compound, system, method, remark, CBM depth below vacuum [eV]
Bi₂Te₂S, "atomically thin sheet, two layers, parallel, Te over S", r2SCAN+rVV10, -, 4.6
PtSSe, "atomically thin sheet, two layers, turned 180°, Se over Se", PBE+D3(BJ), doubtful, 5.2
MoSe₂ (molybdenum diselenide), "atomically thin sheet, two layers, turned 180°, Se over Se", DFT (LDA), -, 3.9
MoTe2, "sheet, two layers, turned 180°, Te over Mo", HSE06@PBE, "doubtful: the step to a band edge, which was taken from another method's bands, may not hold here", 3.6
GeSb₂Te₄ (GST124), "atomically thin sheet, two layers, turned 180°, Te over a deeper Te", hybrid DFT (HSE06), "doubtful: the step to a band edge, which was taken from another method's bands, may not hold here", 4.1
Ga2SeS, "sheet, two layers, turned 180°, S over Ga", r2SCAN+D3(BJ), doubtful, 3.7
Cd₂AsI, "atomically thin sheet, two layers, parallel, I over As", HSE06@PBE, doubtful, 3.8
SnBiSbTe4, sheet, r2SCAN+rVV10, doubtful, 4.4
Bi₂SeTe₂, "atomically thin sheet, two layers, parallel, Te over Se", DFT (PBE), doubtful, 5.2
CdInAlS₄, atomically thin sheet, r2SCAN+rVV10, doubtful, 3.9
CdSc2Se4, "sheet, two layers, parallel, Se over Se", PBE+D3(BJ), -, 4.1
ScBiSe2Te, "sheet, two layers, parallel, Te over a deeper Se", hybrid DFT (HSE06), "doubtful: the step to a band edge, which was taken from another method's bands, may not hold here", 6.2